DFT results

crystal & system & theory & remark & result \\
\hline
InGaZnO4:I (R3m) at a doping concentration of 7.7×10²⁰ cm⁻³ (1.56% of O replaced) & layered host with Ga and Zn in separate planes, neutral periodic dopants, site surrounded by 1 Ga and 3 Zn, undoped r2SCAN lattice kept, no SOC & LAK on r²SCAN geometries & not checked against measurements & penetration of the Fermi level into the rigid conduction band of the undoped host filled with as many electrons 0.971 eV; rigid-band density of states at the Fermi level of the undoped host at the same electron concentration 1.5e+21 per eV per cm³ \\
cubic BN (F-43m) with Se on 1.56% of the N sites (1.3×10²¹ cm⁻³) & periodic array of neutral dopants, at the undoped r2SCAN lattice, no spin-orbit coupling & LAK on r²SCAN geometries & not checked against measurements & EF relative to the CB edge (undoped host, equal number of excess electrons, jellium countercharge) 0.468 eV \\
BP (F-43m) with 3.12% of the B atoms replaced by Ge (1.3×10²¹ cm⁻³) & neutral dopants on a regular lattice, r2SCAN cell of the dopant-free crystal, SOC off & LAK on r²SCAN geometries & not checked against measurements & penetration of the Fermi level into the conduction band 0.269 eV \\
Zn2SnO4 (P4122) doped to 1.5×10²¹ cm⁻³ with Hf on the Zn sublattice (6.25% of sites) & periodically repeated neutral dopants, site with 6 O neighbors and point symmetry 2, r2SCAN lattice constants of the pristine host, no SOC & LAK on r²SCAN geometries & not checked against measurements; another form is close in energy, and other methods may prefer it & EF relative to the CB edge (undoped host, equal number of excess electrons, jellium countercharge) 1.916 eV \\
Zn2SnO4 (P4122) doped to 3.1×10²¹ cm⁻³ with Al on the Zn sublattice (12.5% of sites) & charge-neutral periodic doping, site bonded to 6 oxygen atoms, cell fixed to the undoped r2SCAN lattice, no spin-orbit interaction & r2SCAN meta-GGA & not checked against measurements & EF relative to the CB edge (undoped host, equal number of excess electrons, jellium countercharge) 1.935 eV \\
Br-substituted cubic ZnS (F-43m) ([Br] = 1.6×10²¹ cm⁻³, 6.25% of S sites) & neutral dopants on a regular lattice, r2SCAN cell of the dopant-free crystal, SOC off & LAK on r²SCAN geometries & not checked against measurements; the sampled k-points may miss some valleys & EF relative to the CB edge (undoped host, equal number of excess electrons, jellium countercharge) 1.075 eV \\
BP (F-43m) with 6.25% of the B atoms replaced by Ge (2.7×10²¹ cm⁻³) & neutral dopants on a regular lattice, r2SCAN cell of the dopant-free crystal, SOC off & TASK on r²SCAN geometries & not checked against measurements & penetration of the Fermi level into the rigid conduction band of the undoped host filled with as many electrons 0.496 eV; rigid-band density of states at the Fermi level of the undoped host at the same electron concentration 8.7e+21 per eV per cm³ \\